{"compound": "Al4In3GaN8", "space_group": "Cm", "method": "r2SCAN", "formation energy referenced to the P3m1 phases of AlGaN2 and AlInN2 [meV/atom]": 9.973}
{"compound": "ordered Al0.5In0.25Ga0.25N", "space_group": "Cm, no. 8", "method": "HSE06", "remark": "doubtful: it includes the strain energy of another functional's geometry", "formation energy referenced to the P3m1 phases of AlGaN2 and AlInN2 [meV/atom]": 4.191}